Crystal; Case; Theory; Remark; Largest F-Si-O angle [degrees]
gaseous SiF3(OPh)⁺; doublet, cation of: trifluoro(phenoxy)silane; ωB97X-D3(BJ); -; 107
gaseous SiF3(OH)⁻; doublet, anion of: trifluoro(hydroxy)silane; ωB97X-D3(BJ); the ion is at best metastable; 108